Cs₃Sm₂AcSe₆ (space group C2/m, #12) was studied in r²SCAN+rVV10 shifted to the HSE06 gap (remark: 4f levels left out), where its onset of direct absorption at 1 per μm equals 3.19 eV, its computed onset above band gap equals 0.41 eV, its onset of direct absorption at 10 per μm equals 3.36 eV, its direct absorption at 589 nm equals 0.00 per μm and its efficiency of an ideal solar cell 0.5 μm thick by direct absorption equals 2.6 %. Within r²SCAN+U shifted to the HSE06 gap, Sr₃CoScO₆ (space group R3̄c, #167) is found to have an onset of direct absorption at 1 per μm of 4.77 eV, a computed onset above band gap of 0.18 eV, an onset of direct absorption at 10 per μm of 4.96 eV, a direct absorption at 589 nm of 0.00 per μm and an efficiency of an ideal solar cell 0.5 μm thick by direct absorption of 0.0 %. CrCl₃·6H₂O (space group R3̄c, #167) was studied in r²SCAN+U+rVV10 shifted to the HSE06 gap, where its onset of direct absorption at 1 per μm equals 5.22 eV, its computed onset above band gap equals 0.18 eV, its onset of direct absorption at 10 per μm equals 5.90 eV, its direct absorption at 589 nm equals 0.00 per μm and its efficiency of an ideal solar cell 0.5 μm thick by direct absorption equals 0.0 %. Within r²SCAN shifted to the HSE06 gap, TlLa₃O₆ (space group Cmc2₁, #36) is found to have an onset of direct absorption at 1 per μm of 3.30 eV, a computed onset above band gap of 0.14 eV, an onset of direct absorption at 10 per μm of 3.61 eV, a direct absorption at 589 nm of 0.00 per μm and an efficiency of an ideal solar cell 0.5 μm thick by direct absorption of 2.1 %. Pr(SO4)Cl (space group P21/c) was studied in r²SCAN shifted to the HSE06 gap (remark: 4f levels left out), where its onset of direct absorption at 1 per μm equals 6.69 eV, its computed onset above band gap equals 0.42 eV, its onset of direct absorption at 10 per μm equals 7.02 eV, its direct absorption at 589 nm equals 0.00 per μm and its efficiency of an ideal solar cell 0.5 μm thick by direct absorption equals 0.0 %. CsAuS₃ (space group C2/c, #15) was studied in r²SCAN+rVV10 shifted to the HSE06 gap, where its onset of direct absorption at 1 per μm equals 3.03 eV, its computed onset above band gap equals 0.12 eV, its onset of direct absorption at 10 per μm equals 3.35 eV, its direct absorption at 589 nm equals 0.00 per μm and its efficiency of an ideal solar cell 0.5 μm thick by direct absorption equals 4.1 %. Within r²SCAN shifted to the HSE06 gap, Cs3Cd2SnF9 (space group P-3m1) is found to have an onset of direct absorption at 1 per μm of 4.58 eV, a computed onset above band gap of 0.89 eV, an onset of direct absorption at 10 per μm of 4.63 eV, a direct absorption at 589 nm of 0.00 per μm and an efficiency of an ideal solar cell 0.5 μm thick by direct absorption of 0.0 %. ZnScGaO₄ (space group Imma, #74) was studied in r²SCAN shifted to the HSE06 gap, where its onset of direct absorption at 1 per μm equals 4.58 eV, its computed onset above band gap equals 0.09 eV, its onset of direct absorption at 10 per μm equals 5.93 eV, its direct absorption at 589 nm equals 0.00 per μm and its efficiency of an ideal solar cell 0.5 μm thick by direct absorption equals 0.0 %. Within r²SCAN shifted to the HSE06 gap, Cs₂As₂OF₁₀ (space group P2₁/m, #11) is found to have an onset of direct absorption at 1 per μm of 7.12 eV, a computed onset above band gap of 0.34 eV, an onset of direct absorption at 10 per μm of 8.43 eV, a direct absorption at 589 nm of 0.00 per μm and an efficiency of an ideal solar cell 0.5 μm thick by direct absorption of 0.0 %. Within r²SCAN shifted to the HSE06 gap, MgZn₂Se₃ (space group Cc, #9) is found to have an onset of direct absorption at 1 per μm of 2.82 eV, a computed onset above band gap of 0.03 eV, an onset of direct absorption at 10 per μm of 3.94 eV, a direct absorption at 589 nm of 0.00 per μm and an efficiency of an ideal solar cell 0.5 μm thick by direct absorption of 6.7 %. Tl₂UF₇ (space group C2/c, #15) was studied in r²SCAN+U shifted to the HSE06 gap, where its onset of direct absorption at 1 per μm equals 3.67 eV, its computed onset above band gap equals 0.01 eV, its onset of direct absorption at 10 per μm equals 4.68 eV, its direct absorption at 589 nm equals 0.00 per μm and its efficiency of an ideal solar cell 0.5 μm thick by direct absorption equals 0.2 %. BaVF6 (space group C2/m) was studied in r²SCAN+U shifted to the HSE06 gap, where its onset of direct absorption at 1 per μm equals 3.39 eV, its computed onset above band gap equals 0.17 eV, its onset of direct absorption at 10 per μm equals 6.18 eV, its direct absorption at 589 nm equals 0.00 per μm and its efficiency of an ideal solar cell 0.5 μm thick by direct absorption equals 0.7 %. Within r²SCAN+U+rVV10 shifted to the HSE06 gap, chalcophanite (ZnMn₃O₇·3H₂O) is found to have an onset of direct absorption at 1 per μm of 3.74 eV, a computed onset above band gap of 0.09 eV, an onset of direct absorption at 10 per μm of 4.26 eV, a direct absorption at 589 nm of 0.00 per μm and an efficiency of an ideal solar cell 0.5 μm thick by direct absorption of 0.5 %. Ra₃Cr₂H₁₂ (space group P3̄m1, #164) was studied in r²SCAN shifted to the HSE06 gap, where its onset of direct absorption at 1 per μm equals 4.61 eV, its computed onset above band gap equals 0.15 eV, its onset of direct absorption at 10 per μm equals 5.26 eV, its direct absorption at 589 nm equals 0.00 per μm and its efficiency of an ideal solar cell 0.5 μm thick by direct absorption equals 0.0 %. Within r²SCAN+U shifted to the HSE06 gap, Rb₂U(PO₄)₂ (space group P3̄, #147) is found to have an onset of direct absorption at 1 per μm of 5.63 eV, a computed onset above band gap of 2.17 eV, an onset of direct absorption at 10 per μm of 6.17 eV, a direct absorption at 589 nm of 0.00 per μm and an efficiency of an ideal solar cell 0.5 μm thick by direct absorption of 0.2 %. Ag(BF₄)₂ (space group C2/m, #12) was studied in r²SCAN+rVV10 shifted to the HSE06 gap, where its onset of direct absorption at 1 per μm equals 2.79 eV, its computed onset above band gap equals 0.05 eV, its onset of direct absorption at 10 per μm equals 3.68 eV, its direct absorption at 589 nm equals 0.00 per μm and its efficiency of an ideal solar cell 0.5 μm thick by direct absorption equals 3.8 %. Within r²SCAN+U shifted to the HSE06 gap, LiMgCrF₆ (space group P3̄1c, #163) is found to have an onset of direct absorption at 1 per μm of 6.08 eV, a computed onset above band gap of 0.11 eV, an onset of direct absorption at 10 per μm of 8.28 eV, a direct absorption at 589 nm of 0.00 per μm and an efficiency of an ideal solar cell 0.5 μm thick by direct absorption of 0.0 %. K₅YbMo₄O₁₆ (space group C2/c, #15) was studied in r²SCAN shifted to the HSE06 gap, where its onset of direct absorption at 1 per μm equals 4.97 eV, its computed onset above band gap equals 0.30 eV, its onset of direct absorption at 10 per μm equals 8.34 eV, its direct absorption at 589 nm equals 0.00 per μm and its efficiency of an ideal solar cell 0.5 μm thick by direct absorption equals 0.0 %. ZrHSI (space group R3m, #160) was studied in r²SCAN+rVV10 shifted to the HSE06 gap, where its onset of direct absorption at 1 per μm equals 2.85 eV, its computed onset above band gap equals 0.29 eV, its onset of direct absorption at 10 per μm equals 2.93 eV, its direct absorption at 589 nm equals 0.00 per μm and its efficiency of an ideal solar cell 0.5 μm thick by direct absorption equals 5.7 %. CsRb2I2Br (space group I4/mmm) was studied in r²SCAN+rVV10 shifted to the HSE06 gap, where its onset of direct absorption at 1 per μm equals 4.96 eV, its computed onset above band gap equals 0.04 eV, its onset of direct absorption at 10 per μm equals 5.75 eV, its direct absorption at 589 nm equals 0.00 per μm and its efficiency of an ideal solar cell 0.5 μm thick by direct absorption equals 0.0 %. Within r²SCAN shifted to the HSE06 gap, ordered LiBr₀.₂Cl₀.₈ (space group C2/m, #12) is found to have an onset of direct absorption at 1 per μm of 7.16 eV, a computed onset above band gap of 0.35 eV, an onset of direct absorption at 10 per μm of 7.75 eV, a direct absorption at 589 nm of 0.00 per μm and an efficiency of an ideal solar cell 0.5 μm thick by direct absorption of 0.0 %. Within r²SCAN+rVV10 shifted to the HSE06 gap, Sm(NH2SO3)3·H2O (space group P-1) (remark: 4f levels left out) is found to have an onset of direct absorption at 1 per μm of 7.18 eV, a computed onset above band gap of 0.11 eV, an onset of direct absorption at 10 per μm of 8.51 eV, a direct absorption at 589 nm of 0.00 per μm and an efficiency of an ideal solar cell 0.5 μm thick by direct absorption of 0.0 %. AgV₂F₁₁ (space group I4/mcm, #140) was studied in r²SCAN shifted to the HSE06 gap, where its onset of direct absorption at 1 per μm equals 2.86 eV, its computed onset above band gap equals 0.05 eV, its onset of direct absorption at 10 per μm equals 2.95 eV, its direct absorption at 589 nm equals 0.00 per μm and its efficiency of an ideal solar cell 0.5 μm thick by direct absorption equals 5.6 %. NaCrTi₂O₆ (space group C2/c, #15) was studied in r²SCAN+U shifted to the HSE06 gap, where its onset of direct absorption at 1 per μm equals 4.29 eV, its computed onset above band gap equals 0.10 eV, its onset of direct absorption at 10 per μm equals 4.55 eV, its direct absorption at 589 nm equals 0.00 per μm and its efficiency of an ideal solar cell 0.5 μm thick by direct absorption equals 0.0 %. C₁₄H₁₂CoF₂O₆ (space group P2₁/c, #14) was studied in r²SCAN+rVV10 shifted to the HSE06 gap, where its onset of direct absorption at 1 per μm equals 4.88 eV, its computed onset above band gap equals 0.63 eV, its onset of direct absorption at 10 per μm equals 5.96 eV, its direct absorption at 589 nm equals 0.00 per μm and its efficiency of an ideal solar cell 0.5 μm thick by direct absorption equals 0.0 %. C₅H₆BrNO₄S (space group P2₁/c, #14) was studied in r²SCAN+rVV10 shifted to the HSE06 gap, where its onset of direct absorption at 1 per μm equals 4.53 eV, its computed onset above band gap equals 0.23 eV, its onset of direct absorption at 10 per μm equals 5.63 eV, its direct absorption at 589 nm equals 0.00 per μm and its efficiency of an ideal solar cell 0.5 μm thick by direct absorption equals 0.0 %. C6H8MnN8O4 (space group Pnnm) was studied in r²SCAN+rVV10 shifted to the HSE06 gap, where its onset of direct absorption at 1 per μm equals 3.50 eV, its computed onset above band gap equals 0.00 eV, its onset of direct absorption at 10 per μm equals 5.30 eV, its direct absorption at 589 nm equals 0.00 per μm and its efficiency of an ideal solar cell 0.5 μm thick by direct absorption equals 0.4 %. Within r²SCAN+rVV10 shifted to the HSE06 gap, Ag₃(PF₆)F₂ (space group C222, #21) is found to have an onset of direct absorption at 1 per μm of 3.35 eV, a computed onset above band gap of 0.11 eV, an onset of direct absorption at 10 per μm of 5.74 eV, a direct absorption at 589 nm of 0.00 per μm and an efficiency of an ideal solar cell 0.5 μm thick by direct absorption of 1.9 %. Within r²SCAN shifted to the HSE06 gap, Li₆NICl₂ (space group C2/m, #12) is found to have an onset of direct absorption at 1 per μm of 3.83 eV, a computed onset above band gap of 0.18 eV, an onset of direct absorption at 10 per μm of 4.34 eV, a direct absorption at 589 nm of 0.00 per μm and an efficiency of an ideal solar cell 0.5 μm thick by direct absorption of 0.2 %. Within r²SCAN+rVV10 shifted to the HSE06 gap, SrRe₂O₈ (space group P3̄m1, #164) is found to have an onset of direct absorption at 1 per μm of 5.51 eV, a computed onset above band gap of 0.00 eV, an onset of direct absorption at 10 per μm of 5.65 eV, a direct absorption at 589 nm of 0.00 per μm and an efficiency of an ideal solar cell 0.5 μm thick by direct absorption of 0.0 %. K₂TbDyS₄ (space group P2/m, #10) was studied in r²SCAN+rVV10 shifted to the HSE06 gap (remark: 4f levels left out), where its onset of direct absorption at 1 per μm equals 3.86 eV, its computed onset above band gap equals 0.66 eV, its onset of direct absorption at 10 per μm equals 3.95 eV, its direct absorption at 589 nm equals 0.00 per μm and its efficiency of an ideal solar cell 0.5 μm thick by direct absorption equals 0.1 %. Within r²SCAN+rVV10 shifted to the HSE06 gap, C14H9F3N4O (space group P-1) is found to have an onset of direct absorption at 1 per μm of 3.50 eV, a computed onset above band gap of 0.14 eV, an onset of direct absorption at 10 per μm of 3.55 eV, a direct absorption at 589 nm of 0.00 per μm and an efficiency of an ideal solar cell 0.5 μm thick by direct absorption of 1.2 %.